cubic Nb (space group Im-3m), Fe on Nb's site at the top of the slip by 1/2[1-11] on (110) by r2SCAN → μ(Fe) at the nearest site to the fault plane 2.34 μ_B, m_Fe away from the fault (bulk-like site) 2.13 μ_B
Ti2AlN (space group P63/mmc), Fe migration by the interstitial mechanism by PBEsol on r2SCAN geometries → Fe magnetic moment in the lowest-energy configuration 0.69 μ_B